[r2SCAN] K4Pt5Ge3 (R3), no spin: atomic volume = 25.8 A^3/atom